[SiO(C6H4O2)(OH)2]²⁻ anion in water, tetrahedral, singlet, ligand bound by 1 phenolic O; ligand, in any protonation state: catecholate / B3LYP-D4/C-PCM with no outer waters / O-H bond length of the most positive H: 0.968 Å / zero-point energy: 311.0 kJ/mol / coordination number of Si: 4
polar orthorhombic HfO2 (Pca2₁) with N on 6.25% of anion sites, charge-compensated by vacancies on 3.12% of O sites, σ = 0, Hf32O58N4 supercell / HSE06 (remark: not checked against measurements) / mean optical permittivity: 4.58
substrate-free HfO2 film with a thickness of 8 cation layers, cut parallel to the (011) plane of the polar Pca21 crystal, polar c axis, 3 O adsorbed as peroxide per 37 Å² cell on each surface / r²SCAN+rVV10 (remark: not checked against measurements) / mean bond length of peroxide O bound to 3 cations (at the polarization's negative face): 2.23 Å / mean Bader charge of peroxide O bound to 3 cations (at the polarization's negative face): -0.78 e
amorphous TiO2 with 4.1 OH per nm², tetrakis(dimethylamido)titanium adsorbed on a full inhibitor layer of acetic acid (bound by AcOH + OH* → C2H3O2* + H2O; 4.1 per nm²), less one molecule per cell,, 1.46 nm² cell / optB88-vdW//r²SCAN+rVV10 (remark: not checked against measurements; one patch of a glass that a learned potential made) / molecular adsorption energy (negative if bound): -1.10 eV
cobalt (Co) (P63/mmc, No. 194), free-standing wire, 1.05 nm across and running along [0001],, 33 atoms in one repeat length / GGA-PBEsol (remark: this method missed its lab check on elements' work functions) / work function: 4.49 eV
titanium cluster containing 4 atoms on alpha-cristobalite SiO2(101), single silanol density 4.9 per nm², minimum-energy piled-up or vertical arrangement / r²SCAN+rVV10 (remark: may include a change of the surface itself) / shortest Ti-Ti distance within the cluster: 2.31 Å / shortest distance to a surface O atom: 2.01 Å / net Bader charge on the cluster: 1.54 e / net Hirshfeld spin moment on the cluster: 4.0 μB / adhesion energy against the free cluster frozen in this shape (positive if bound): 3.39 eV
the gas-phase dissociative electron attachment e⁻ + SiF2(NHtBu) → SiF(NHtBu)⁻ + F / B2GP-PLYP-D3(BJ)//ωB97X-D3(BJ) (remark: not checked against measurements) / thermochemical threshold energy at 0 K: 4.84 eV
otherwise adsorbate-free Si0.5Ge0.5(001) 2×1 surface, epitaxially strained to Si (−2.0%), reaction Si2H5* → SiH(SiH3)* + H* (decomposition of an adsorbed fragment; the group's H moves to a surface Si atom that is three or more bonds from its site, and its Si atom bonds to a surface Si atom that is bonded to its site) at the two atoms of one dimer (Si-Si2H5 and Si-H), 2.36 nm² simulation cell / r²SCAN+rVV10 (remark: not checked against measurements; one random arrangement of the alloy) / reaction energy: 0.31 eV
initially pristine α-Al2O3(0001) with HF adsorbed at 15.3 nm⁻², in-plane supercell area: 1.37 nm2 / r²SCAN+rVV10 (remark: a rebuilt layer, which a real surface needn't reach) / highest occupied level of the slab (relative to vacuum): -7.72 eV / lowest unoccupied level of the slab (relative to vacuum): -2.38 eV
reaction LuOF(g) + e⁻ → LuF⁺(g) + O(g) + 2e⁻ / CCSD(T)//ωB97X-D3(BJ) (remark: not checked against measurements) / thermochemical threshold energy at 0 K: 12.14 eV
the gas-phase dissociative ionization e⁻ + SnCl2(NCMe) → SnCl2⁺ + MeCN + 2 e⁻, NCMe: acetonitrile / PBE0-D3(BJ)//ωB97X-D3(BJ) (remark: not checked against measurements) / thermochemical threshold energy at 0 K: 10.46 eV
RhCl(CO)(ads) on Rh(211) / optB88-vdW//rev-vdW-DF2 (remark: the same calculation in rev-vdW-DF2 missed its lab check) / formation energy (against Rh(s), CH4(g), H2O(g), HCl(g) and H2(g)): -0.52 eV
tungsten disilicide (WSi2) (I4/mmm, No. 139), self-supporting film (orientation (101), thickness 1.78 nm), 18 atomic planes, both surfaces ending in Si 0.99 Å above the adjacent W plane as cut / PBEsol on rescaled r²SCAN geometries / density of states at the Fermi level: 0.405 states/(eV atom)
reaction cyclo[C(CH2CH3)CH2CH2CHCH]* → EtCpH* + H* on Ru(10-15), EtCpH: 1-ethylcyclopentadiene / rev-vdW-DF2 (remark: not checked against measurements) / reaction energy (each species adsorbed separately): -0.49 eV
ZrO2 with the monoclinic P21/c structure, Nd acceptors on 6.25% of the cation sublattice, O-site vacancies (1.56%) providing charge compensation, epitaxially strained to the (111) plane of the polar phase at 0% biaxial strain, in its own lowest-energy orientation, single Zr30Nd2O63 SQS / HSE06 on r²SCAN+rVV10 geometries (remark: not checked against measurements; 4f levels left out) / theoretical band gap (counting any defect levels): 4.8 eV
a-InGaZnO4 at a low density of 5.53 g/cm³, O atom (bonded to 3 In at 2.05 to 2.11 Å), quenched sample no. 3, free of defects / r²SCAN with semicore states (remark: such values missed their lab check; a learned potential made the glass) / quadrupole coupling C_Q of ¹⁷O: 5.04 MHz